DFT results

Formula  Case  Functional  Remark  Silicon 2p core-electron binding energy relative to its average inside the Si with the defect absent [eV]  Initial-state Si 2p CLS vs. the mean line of the defect-free Si interior [eV]  Si 2p BE shift due to core-hole screening, relative to the mean line inside the Si in the absence of the defect [eV]
structural model 3 of SiO₂ on (001)-oriented Si  Si atom (bonded to 3 O at 1.63 to 1.65 Å and 1 Si at 2.40 Å; 1.5 Å from the defect's centre; 1.3 Å into the amorphous SiO2 from the interface) at an O vacancy (charge 0; 2.7 Å into the amorphous SiO2 from the interface) in a stack  PBEsol ΔSCF on HSE06 geometries  atoms' shifts narrowly missed their lab check; one small model of the interface; the frozen core made Si's shifts 12% too large in test molecules; includes this model's interface dipole  2.85  1.41  1.44